DFT results

crystal; space group; theory; result
Bi₂Mg₆Ni; P-62m; DFT (r2SCAN); B0 46 GPa
RbC3O3N7; Pca21; DFT (r2SCAN); "4p orbital population per Rb atom (occupied states) 6.0; band center ε_4p − E_VBM of occupied Rb states -8.27 eV; 2p orbital population per C atom (occupied states) 2.4; band center ε_2p − E_VBM of occupied C states -5.74 eV; 2p orbital population per O atom (occupied states) 4.1; band center ε_2p − E_VBM of occupied O states -4.24 eV"